perovskite SrTiO3 with 1 La for Sr and 1 Al for Ti in 4 formula units, lowest arrangement found, (111) film at 0% biaxial strain, space group P1 | PBEsol (remark: not checked against measurements; for one orientation of the dopants) | lowest zone-center optical phonon frequency of the 20-atom cell without LO-TO splitting 53 1/cm | Gamma-point frequency of the top optical branch (20-atom cell, nonanalytic term omitted) 810 1/cm
InP (indium monophosphide), Hf-on-In substitution, charge +1, no free-carrier scattering | PBEsol (partly with r2SCAN force constants) + T-matrix and Boltzmann transport (remark: the same calculation in r2SCAN missed its lab check on dopants that give free carriers; the defect's scattering is probably a little low) | kL (300 K, defect conc. 1e17 cm⁻³) 51.0 W/(m·K) | κ_lat(300 K) at a defect concentration of 1×10¹⁸ cm⁻³ 49.9 W/(m·K) | κph (T = 300 K, n_def = 1 × 10¹⁹ cm⁻³) 42.0 W/(m·K) | phonon thermal conductivity at room temperature and a defect density of 1 × 10²⁰ cm⁻³ 23.3 W/(m·K) | lattice thermal conductivity at room temperature for a defect concentration of 1 × 10²¹ cm⁻³ 9.86 W/(m·K)
isolated neutral Mg–V atom pair, lowest electronic state found, head-on collision, by centre-of-mass energy | scalar-relativistic CCSD(T) (remark: not checked against measurements; less sure, as one determinant describes the pair poorly) | turning-point distance for a collision energy of 10 eV 1.485 Å
adsorbed Co(CO)3(NO) on clean NiAl(110), coverage 1.08 per nm², intact | rev-vdW-DF2 (remark: the same calculation in r2SCAN+rVV10 missed its lab check) | adsorption energy (negative if bound) -2.09 eV
Mg substituting for one Ru atom at a depth of 0.7 Å in Ru(10-10) | r2SCAN+rVV10 on rescaled rev-vdW-DF2 geometries (remark: the same calculation in rev-vdW-DF2 missed its lab check on pure metals) | Mg-for-Ru substitution energy vs. solid magnesium and ruthenium -0.47 eV | E_seg (vs. equivalent site 4.6 Å deep, negative when this site is preferred) -1.15 eV
zinc-blende AlP in F-43m, Si on P's site, charge -1, no free-carrier scattering, 1e20 defects/cm³ | PBEsol (partly with r2SCAN force constants) + T-matrix and Boltzmann transport (remark: the same calculation in r2SCAN missed its lab check on dopants that give free carriers; the defect's scattering is probably a little low; the change in the bonds probably reaches beyond the atoms calculated) | lattice thermal conductivity κL at 200 K 121 W/(m·K) | lattice thermal conductivity κL at 400 K 51.3 W/(m·K) | lattice thermal conductivity κL at 600 K 32.0 W/(m·K)
zeta-diniobium pentoxide, Ru interstitial defect | G0W0 from r2SCAN + r2SCAN relaxation energies (remark: a lower state may be missing; less sure for a partly filled d or f shell; a charge may not be stable; the host's gap is unsure; not converged with the cell's size; not checked against measurements) | trap level Et − Ev (3+/2+) 2.04 eV
GaH + H⁻ channel of DEA to gaseous GaH2 | CCSD(T)//ωB97X-D3(BJ) (remark: not checked against measurements) | thermochemical reaction threshold ΔE(0 K) 0.91 eV
Ni-doped tetragonal (P42/nmc) Hf0.5Zr0.5O2 with Ni on 9.38% of cation sites and compensating vacancies on 4.69% of O sites, stress-free, one quasi-random Zr15Hf14Ni3O61 cell | r2SCAN (remark: the same calculation in r2SCAN+rVV10 missed its lab check; the tetragonal cell is distorted, and is tetragonal only on average; the atoms moved further after the cell was relaxed, which leaves some stress) | ⟨ε^S⟩, static relative permittivity 27.1 | lowest principal static κ at fixed strain 20.4 | median principal value of the static relative permittivity tensor, constant strain 30.0 | highest principal static k value at fixed strain 31.1
H-terminated Si(110) (apart from the reaction site), loss peak (mostly the Ge-H stretch of GeH bonded to three Si) in the infrared difference spectrum (after less before, reacting groups only, field normal to the surface, 20 cm-1 line width) of the step Cl* + H* → HCl(g) (at two bonded surface atoms (Si-Cl and Ge-H)), 1.3 nm² cell | r2SCAN+rVV10 (remark: the product may have lower forms) | harm. freq. 2069 1/cm
a free-standing (010) film of 6 cation layers cut from monoclinic (P21/c) HfO2, with 2 HF taken up on each face per 26 Å² cell | HSE06 on r2SCAN+rVV10 geometries (remark: not checked against measurements; sensitive to the arrangement of H; the k-mesh can miss a band edge) | ionization energy averaged over both surfaces 8.43 eV | electron affinity χ (two-surface average) 2.58 eV | calculated VBM–CBM gap (counting any surface states) 5.85 eV
α-cristobalite SiO2(101) with 4.9 single silanols per nm², band of the C-C stretch of CH bonded to two C and Ru (mixed with the skeletal bend at Ru bonded to five C and two O; the lower in wavenumber of 2 such; one mode per cell) at the reacting site after the step O-H* + RuCp2 → O-Ru(C5H5)* + CpH, 1.6 nm² cell | rev-vdW-DF2 (remark: such values missed their lab check in r2SCAN+rVV10; the product may have lower forms) | harm. freq. 1095 1/cm
bare (110) face of tungsten, reaction Hf(NEtMe)4 → C12H31HfN4* + H* (by C-H scission; Hf(NEtMe)4 = tetrakis(ethylmethylamido)hafnium) at a full inhibitor layer of butanal (bound by butanal → C4H7O* + ½ H2; 4.0 per nm²), less one molecule per cell,, 1.48 nm² cell, gas at 10 Pa | transition-state theory on optB88-vdW//r2SCAN+rVV10 (remark: not checked against measurements; a product has no bond to the surface, and might desorb; with estimated vibrations) | log10 kr (reverse reaction, kr in s⁻¹) at 250 °C 7.4
gaseous WCl2⁻, quartet, anion of: tungsten dichloride | ωB97X-D3(BJ) (remark: a ground state's spin is unsure) | central atom–ligand distance d(W–Cl) 2.328 Å | θ(Cl–W–Cl) 180 °
amorphous multicomponent oxide with In, Ga and Zn cations in a mole ratio of 1:3:6, O atom (bonded to 1 In, 1 Ga and 2 Zn; to 1 In, 1 Ga and 1 Zn without the defect; 2.70 Å from the defect) at an O vacancy holding two H (charge 0; as two H on metals; the missing O was bonded to 1 In, 1 Ga and 2 Zn; nearest metals Ga at 1.8 Å, Zn at 1.8 Å, Zn at 2.5 Å, In at 2.9 Å and Zn at 3.5 Å) | LAK on r2SCAN geometries (remark: such values missed their lab check; a learned potential made the glass; includes a lasting rearrangement of the glass) | ¹⁷O NMR quadrupolar coupling parameter C_Q 3.58 MHz
D022 Al3Ti(112) with one adsorbed Cl atom per cell, 110 Å² surface cell | r2SCAN | mean Ti-Cl bond length between added atoms and substrate 2.25 Å